Computed values

| crystal | space group | case | functional | remark | gallium-69 contact hyperfine constant [MHz] | dipolar hyperfine coupling T(⁶⁹Ga) (A∥ = A_iso + 2T) [MHz] |
|---|---|---|---|---|---|---|
| gallium mononitride | - | copper-for-gallium substitution, charge -1, spin 1/2, about Cs symmetry, nucleus: Ga with 4 N at 1.92 to 1.97 Å, 3.14 Å from the atom with the most spin, mean of 2 alike | DFT-HSE06 | the isotropic part lacks core polarization | -21.2 | 0.64 |
| β-Ga2O3 | C2/m | Cr on Ga's site, charge +1, spin 1, on the Ga site with 6 O at a mean 2.00 Å, about Cs symmetry, nucleus: Ga with 6 O at 1.93 to 2.12 Å, 3.14 Å from the atom with the most spin, mean of 2 alike | DD-PBE0 on HSE06 geometries | the isotropic part lacks core polarization | 12.8 | 0.93 |
| indium gallium zinc oxide | P2/m | defect pair of gallium on the zinc site and a vacancy on the zinc sublattice, Ga and Zn ordered in rows, charge 0, spin 1/2, about Cs symmetry, nucleus: Ga with 5 O at 1.88 to 2.05 Å, part of the defect, 4.85 Å from the atom with the most spin | DD-PBE0 on HSE06 geometries | this charge is never the stable one; the isotropic part lacks core polarization | -1.90 | 0.18 |
| gallium monoarsenide | - | hydrogen in an interstitial position, charge 0, spin 1/2, about C3v symmetry, nucleus: Ga with 1 H at 1.68 Å and 3 As at 2.43 Å, 3.39 Å from the atom with the most spin | PBEsol on HSE06 geometries | this charge is never the stable one; the isotropic part lacks core polarization | 795 | 45.6 |